compound; symmetry; case; theory; remark; core-level Y 3d binding-energy shift (relative to Y on Hf's site at charge -1) [eV]
monoclinic HfO2; P21/c, no. 14; carbon–yttrium defect pair (CO–YHf), charge +3, on the O site with 3 Hf at 2.04 to 2.14 Å, atom: Y with 6 O at 2.15 to 2.35 Å and 1 C at 2.70 Å, part of the defect; HSE06 ΔSCF on r²SCAN geometries; such values missed their lab check, which had only other elements; 1.49